Computed values

compound  symmetry  case  functional  remark  result
tetragonal Rb$_{3}$TcO$_{4}$  I$\bar{4}$2m  -  MACE-MPA-0 (machine-learned potential)  -  single-crystal elastic constant C44 7.15 GPa; maximum zone-centre vibrational frequency of the computational cell 720.9 cm-1; ν$_{VRH}$ 0.360; longitudinal acoustic velocity (polycrystalline average) 3.151 km/s; v$_{t}$ (polycrystal) 1.473 km/s; Debye temperature from elastic constants 175.5 K
InAlS3  C2/m  sheet, 2 layers  HISS+SOC  -  electron affinity 5.0 eV
orthorhombic YPdGe$_{2}$  Cmcm  (001) surface plane, thickness t = 4.3 Å  HSE06  -  electronic density of states near the Fermi level (within about 0.2 eV) 0.558 states/eV per atom
ZrTiMo2C4  C2/m  (010) surface, 7.7 Å film  HSE06  -  electronic density of states near the Fermi level (within about 0.2 eV) 0.384 states/eV per atom
monoclinic Ga$_{3}$AlP$_{2}$As$_{2}$  Pm  point defect Li$_{\mathrm{i}}^{0}$, supercell size: 32 atoms  r²SCAN  -  calculated maximum bandgap in the neighbourhood of the Fermi energy 1.651 eV; calculated gap between the highest occupied and lowest unoccupied levels 0.000 eV
tetragonal MnPd$_{2}$Ga  I4/mmm  (100) surface plane, thickness t = 5.9 Å  HSE06  doubtful: it includes the strain energy of another functional's geometry  surface energy σ 1.3 J/m^2
orthorhombic HHgOF  P2$_{1}$2$_{1}$2$_{1}$  point defect Sb$_{\mathrm{Hg}}$, 1-in-8 replacement  HSE06+D3(BJ)  -  calculated maximum bandgap in the neighbourhood of the Fermi energy 2.491 eV; calculated gap between the highest occupied and lowest unoccupied levels 0.000 eV
tetragonal AuCu$_{3}$Al$_{2}$  I4$_{1}$/amd  (001) surface plane, thickness t = 11.5 Å  PET-OMat-S (machine-learned potential)  -  surface energy σ 1.5 J/m^2